First-principles data

r²SCAN+rVV10 run on Pnma GeSe(100) on P63mc CdSe(11-20) finished: work of separation = 0.25 J/m², shortest distance across = 3.15 Å, interface dipole = -0.11 eV
a dielectric-dependent hybrid + SOC run on Ba0.5Ca0.5ZrO3/BaZrO3 heterojunction on Ba0.5Ca0.5ZrO3(001) (remark: this method failed a lab check: barrier for electrons) finished: electron barrier from the first layer into the second = -0.175 eV
r²SCAN+rVV10 run on cubic LaMg(111)/tetragonal Ta5Si3(101) stack finished: work of separation = 2.98 J/m², shortest distance across = 2.62 Å, contact potential = -1.67 eV
r²SCAN run on S replacing Si at the interface between C49-TiSi2(010) and Si(001), 1.69×10¹⁴ atoms/cm² (remark: a nearly equal site gives another shift; an idealized interface; this method failed its lab check) finished: electron barrier = 0.36 eV, hole barrier = 0.42 eV
r²SCAN with HSE06 band edges run on Rh3Fe–Al2O3 interface (remark: a learned potential made the glass; doubtful) finished: hole barrier = 3.62 eV
r²SCAN run on Pt3Si on top of 3C-SiC(110) finished: interface energy = 0.65 J/m²
r²SCAN+rVV10 with HSE06 band edges run on cubic BaMoO3(100) on top of zircon-type HfSiO4(110) (remark: this method failed a lab check: a barrier's change between two metals on one substrate) finished: electron barrier = 2.20 eV, hole barrier = 5.09 eV
r²SCAN+rVV10 run on hexagonal NiAs(10-10)/cubic LaS(100) stack finished: work of separation = 1.80 J/m², shortest distance across = 2.90 Å, contact potential = 3.07 eV
HSE06 + SOC run on Si0.3125Ge0.6875/Si0.65625Ge0.34375 heterojunction on Si(001) finished: electron barrier from the first layer into the second = -0.132 eV, hole barrier from the first layer into the second = 0.356 eV, calculated first layer's gap = 0.651 eV, calculated second layer's gap = 0.875 eV
r²SCAN run on ErSi on 4H-SiC(0001) finished: interface energy = 2.01 J/m²
r²SCAN run on largely disordered MgNb–HfO2 interface, with 4.5 O/nm² at the interface (remark: a learned potential made the glass; this method failed its lab check) finished: effective work function = 3.428 eV
r²SCAN run on Zr3Si2 on top of Si(111), with Be segregation finished: interface energy = 0.68 J/m²